DFT results

- Cu$_2$AsCl (space group No. 156), (0001) plane strained biaxially by +1%: PBEsol strain normal to the (0001) plane -0.773 %
- GaIn$_2$ScO$_6$ (space group No. 146), (0001) plane strained biaxially by -2.4%: PBE strain normal to the (0001) plane 2.244 %